First-principles data

* AgAu₂CuSn₂ in Immm, #71, +1% isotropic strain within the (010) plane: DFT-PBE (remark: doubtful) strain energy 0.958 meV/atom
* 1T-Se₂Sn in P3̄m1, #164, [11̄00], [0001] shear strain component = +1.8%: DFT (LDA) strain energy 0.300 meV/atom, shear stress component 0.215 GPa
* V3RuCo2Si3 in Imm2, +1.2% biaxial strain in the (001) plane: CHGNet 0.3.0 (machine-learned potential) strain energy 2.435 meV/atom, average in-plane stress (tensile positive) 2.177 GPa
* Mg₅O₆Zn in P2/m, #10, [001], [100] shear strain component = +0.75%: DFT-PBE strain energy 0.160 meV/atom, shear stress component 0.703 GPa
* Pb6OTe5 in C2/m, +2.4% biaxial strain in the (001) plane, other dimensions held: GFN1-xTB (tight binding) strain energy 23.03 meV/atom, average in-plane stress (tensile positive) 5.387 GPa
* BaK₂Si₄ in Ima2, #46, under uniaxial strain of +0.8% in the [010] direction: DFT-PBE strain energy 0.130 meV/atom, uniaxial tensile stress (negative in compression) 0.167 GPa
* cubic SrTiO3 in Pm-3m, +0.75% shear strain between [110] and [001]: CHGNet 0.3.0 (machine-learned potential) strain energy 0.179 meV/atom, shear stress component 0.627 GPa
* As₂STe₂ in C2/m, #12, -1.2% isotropic strain within the (100) plane: PET-OMat-S+D3(BJ) (machine-learned potential) strain energy 1.687 meV/atom, average in-plane stress (tensile positive) -0.925 GPa
* GeSe, 2D form, in-plane strain: +3%, biaxial: DFT (LDA) strain energy 14.64 meV/atom, mean normal membrane stress (tension positive) 1.846 N/m
* LuO₈ScTa₂ in P2, #3, +1.6% biaxial strain in (001), no Poisson relaxation: DFT-PBE strain energy 6.707 meV/atom, average in-plane stress (tensile positive) 5.671 GPa
* MgZn3O4 in P3m1, -0.5% biaxial strain in the (0001) plane: PBEsol+D3 strain energy 0.473 meV/atom, average in-plane stress (tensile positive) -1.276 GPa
* CuRu₄Ta₂Ti₃ in P4mm, #99, +1.6% biaxial strain in (001), no Poisson relaxation: MACE-MPA-0 (machine-learned potential) strain energy 10.36 meV/atom, average in-plane stress (tensile positive) 6.587 GPa
* ordered In₀.₇₅Al₀.₂₅N in R3m, #160, -3% biaxial strain in (101̄0), no Poisson relaxation: DFT-PBEsol (remark: doubtful) strain energy 30.75 meV/atom
* La₃Si₂ in P4/mbm, #127, -0.5% isotropic strain within the (110) plane: SevenNet-0 (machine-learned potential) strain energy 0.274 meV/atom, average in-plane stress (tensile positive) -0.318 GPa
* C₃GeSi₄ in P4̄3m, #215, +3% biaxial strain in (001), no Poisson relaxation: DFT-PBEsol strain energy 24.06 meV/atom, average in-plane stress (tensile positive) 10.08 GPa
* LaLuO₃ in P2₁/m, #11, +2% biaxial strain in (001), no Poisson relaxation: MACE-MPA-0 (machine-learned potential) strain energy 8.290 meV/atom, average in-plane stress (tensile positive) 4.281 GPa